Computed values

NbS (P63/mmc), started as wurtzite
functional: DFT (r2SCAN)
(ρλ)_c: 5.455 10⁻¹⁶ Ω m²
energy per atom referenced to the NiAs-type structure: 472.2 meV atom⁻¹

AuKCs₂F₆ (Fm3̄m)
functional: SCAN
remark: doubtful: a missing or small moment may come from starting with too little spin, or none
N(E) within ~0.2 eV of E_F: 1.052 states/eV per atom